Simulation summary

Crystal	Space group	System	Functional	Remark	Result
TiSi2O6	C2/c	interstitial O	r2SCAN with HSE06 band edges	further charges may be stable	PL band width W(300 K) for hole capture by the -2 state 0.73 eV
SnGeO4	I41md	Al on Ge's site	r2SCAN with HSE06 band edges	further charges may be stable	PL FWHM (300 K, electron capture, initial charge 0) 0.64 eV
ordered ZnTe0.25Se0.75	P-43m, cubic	Te interstitial (Te_i)	HSE06	-	PL FWHM (300 K, electron capture, initial charge +1) 0.29 eV
Sr3Al2As4	C2/c	Cr on Al's site	r2SCAN+rVV10 with HSE06 band edges	further charges may be stable	PL FWHM (300 K, electron capture, initial charge 0) 0.29 eV